Simulation summary

Task: estimate the harmonic transition-state theory on RPBE//rev-vdW-DF2 result for the conversion of adsorbed CH2CH(CH)O and adsorbed oxygen into adsorbed CHCH(CH)O and adsorbed OH on Rh(100).
Answer: log10 of the forward rate constant in s⁻¹ (200 °C, per site at unit coverages) 1.8, log10 of the forward rate constant in s⁻¹ (300 °C, per site at unit coverages) 3.7, log10 of the forward rate constant in s⁻¹ (400 °C, per site at unit coverages) 5.0 and log10 of the backward rate constant in s⁻¹ (300 °C, per site at unit coverages) 4.1

Q: What does DD-PBE0 on HSE06 geometries give for a pair made of a substitutional Hf impurity at the Al site and a substitutional Ti impurity at the Al site in w-AlN (charge -1, spin 3/2, about C1 symmetry, nucleus: Ti with 4 N at 2.07 to 2.18 Å, part of the defect and with the most spin) (remark: not checked against measurements; the ground state is unsure)?
A: The quadrupole coupling eQVzz/h of ⁴⁷Ti is -22.3 MHz.